Computed values

Within DFT (r2SCAN), an In atom (with a share of the trapped electrons; neighbours O at 2.06, 2.21, 2.41 and 2.42 Å; nearest metal In at 2.85 Å; 2.13 Å from the defect) at an O vacancy holding one H (charge -1; as H on metal; the missing O was bonded to 2 In, 1 Ga and 1 Zn; nearest metals In at 1.3 Å, In at 2.1 Å, Ga at 2.3 Å, Zn at 2.7 Å and Ga at 3.4 Å) in a-InGaZnO4 (cooling rate 3 K/ps) (remark: a learned potential made the glass; metals trap two of the electrons, and in HSE06 such forms are almost never as stable as charge +1) is found to have a gain of s electrons in the atom's sphere (relative to the same atom without the defect) of 0.22.